Calculated properties

Formula; Space group; Method; Computed band gap with spin-orbit coupling [eV]
La10Si3Sb3; P-62m; r2SCAN meta-GGA; 0.00